According to ωB97M-V//r²SCAN+rVV10, the reaction O-H* + MoO2Cl2 → O-MoO2Cl* + HCl at a full inhibitor layer of (dimethylamino)trimethylsilane (bound by SiMe3(NMe2) + H* → SiC3H9* + C2H7N; 2.8 per nm²), less one molecule per cell, on amorphous SiO2 with 4.1 OH per nm² (1.45 nm² cell) (remark: not checked against measurements; one patch of a glass that a learned potential made; the slab has a lower form) has a transition-state energy (relative to the separated reactants) of 0.36 eV, an activation barrier (from the adsorbed state) of 0.87 eV, a reaction energy (from the separated reactants to the adsorbed products) of -0.16 eV and a reaction energy (from the separated reactants to the separated products) of 0.12 eV.
At the transition-state theory on ωB97M-V//r²SCAN+rVV10 level, the reaction HfCl4 → HfCl3* + Cl* on a-InGaZnO4 (6.9 OH/nm²) (surface cell area 1.16 nm², p = 10 Pa) (remark: r2SCAN+rVV10 missed its lab check on sticking probabilities; a lower path may exist; an unconfirmed saddle; one patch of a glass that a learned potential made; other bonds change too; the slab has a lower form; with estimated vibrations) shows a log10 of the reverse rate constant in s⁻¹ (250 °C) of -1.6.